rhombohedral Ca₂LaRuO₆ (R3̄) was studied in RPBE (remark: not the ground state), where its maximum spin magnetic moment on a single atom equals 1.940 μB.

Zr$_4$Al$_3$C$_6$ (P6$_3$/mmc, no. 194) (at 5 GPa) was studied in r2SCAN, where its relative volume variation equals -2.261 %.

A sheet of SnSb$_2$Se$_2$Te$_2$ (+1.6% uniaxial strain along a shortest lattice vector) was studied in r2SCAN (remark: doubtful), where its valence band maximum below the vacuum level equals 4.7 eV.

Within PBE, TaNb$_3$W$_4$Mo$_4$ (Cm, no. 8) (+1.5% uniaxial strain along [100]) is found to have a lattice parameter along the a axis of 9.249 Å, a lattice parameter b of 6.407 Å, a lattice constant c of 7.147 Å, a D$_{calc}$ of 13.09 g/cm3, a ⟨d$_{NN}$⟩ of 2.731 Å and a minimum first-shell distance around Ta of 2.793 Å.

copper (Fm-3m, no. 225) was studied in PBEsol, where its near-Fermi-level density of states (DOS, window half-width ≈ 0.2 eV) equals 0.296 states/eV per atom, its average Fermi velocity equals 10.99 10⁵ m/s, its G$_{Hill}$ equals 58.84 GPa, its Hill-averaged Young's modulus equals 157.8 GPa, its elastic stiffness constant C$_{11}$ equals 205.7 GPa and its elastic stiffness constant C$_{12}$ equals 145.7 GPa. When Cu (Fm-3m) is measured, the shear modulus is 45.5 GPa (polycrystal, 293 K), the Young's modulus is 129.8 GPa (isotropic), the C11 is 170 GPa (fcc, single crystal, listed beside 0 K calculations) and the C12 is 121.4 GPa (fcc).

Ba$_2$NbPbO$_6$ (P4/mmm, no. 123) was studied in PBE, where its D$_{calc}$ equals 6.971 g/cm3, its ⟨d$_{NN}$⟩ equals 2.255 Å, its lattice parameter along the a axis equals 4.278 Å, its lattice constant c equals 8.731 Å and its ⟨d⟩ from the Nb site to its 6 NNs equals 2.069 Å.

La2YScO6 (P3m1) was studied in r2SCAN, where its theoretical band-gap energy equals 3.7 eV.

WGeO$_4$ (P2$_1$3, no. 198) was studied in PBE, where its total energy with respect to the Pnna structure equals 16.04 meV atom⁻¹.

Ga$_5$InAs$_6$ (P3m1, no. 156) was studied in LDA, where its theoretical band-gap energy equals 0.0 eV.

ordered AlAs$_{0.5}$Sb$_{0.5}$ (R3m, no. 160) (+2.4% shear strain between [0001] and [1-100]) was studied in PET-OMat-S (machine-learned potential) (remark: without LO-TO splitting), where its highest optical phonon frequency at Γ equals 349 1/cm.

Cd3SeTe2 (Cm) (+1% uniaxial strain along [001]) was studied in PBEsol (remark: doubtful: the differences between the cells may be largely numerical noise or rounding), where its conduction-band effective mass equals 0.05 m_0.

Within PBEsol, HgZn$_5$STe$_5$ (P3m1, no. 156) is found to have a G$_{Hill}$ of 20.75 GPa, a Hill-averaged Young's modulus of 54.71 GPa, an elastic stiffness constant C$_{11}$ of 76.59 GPa, an elastic stiffness constant C$_{12}$ of 38.02 GPa, an elastic stiffness constant C$_{13}$ of 30.95 GPa and an elastic stiffness constant C$_{33}$ of 99.97 GPa.